## monoclinic BaCaTe2 [C2/m]
r2SCAN+rVV10 results
nearest-neighbour bond length d(Ca–Te): 3.22 Å
nearest-neighbour bond length d(Ba–Te): 3.38 Å

## orthorhombic YCo [Pnma]
r²SCAN results
Co–Co nearest-neighbor distance: 2.23 Å
nearest-neighbour bond length d(Y–Co): 2.89 Å

## hexagonal Zr6AlSn [P-6m2]
r²SCAN results
Zr–Zr nearest-neighbor distance: 3.05 Å
nearest-neighbour bond length d(Zr–Al): 3.11 Å
nearest-neighbour bond length d(Zr–Sn): 3.12 Å

## trigonal Rb3Tl(SeO4)2 [P-3m1]
r²SCAN results
nearest-neighbour bond length d(Se–O): 1.63 Å
nearest-neighbour bond length d(Rb–O): 2.70 Å
nearest-neighbour bond length d(Tl–O): 2.70 Å

## cubic K2SiF6 [Fm-3m]
r²SCAN results
nearest-neighbour bond length d(Si–F): 1.70 Å
nearest-neighbour bond length d(K–F): 2.86 Å

## monoclinic Rb3Pr2AcTe6 [C2/m]
r2SCAN+rVV10 results
nearest-neighbour bond length d(Pr–Te): 3.22 Å
nearest-neighbour bond length d(Ac–Te): 3.32 Å
nearest-neighbour bond length d(Rb–Te): 3.60 Å

## BaYAlTe4 [P21/m]
r2SCAN+rVV10 results
nearest-neighbour bond length d(Al–Te): 2.55 Å
nearest-neighbour bond length d(Y–Te): 3.05 Å
nearest-neighbour bond length d(Ba–Te): 3.33 Å

## triclinic HgGeS3 [P-1]
r2SCAN+rVV10 results
nearest-neighbour bond length d(Ge–S): 2.21 Å
nearest-neighbour bond length d(Hg–S): 2.36 Å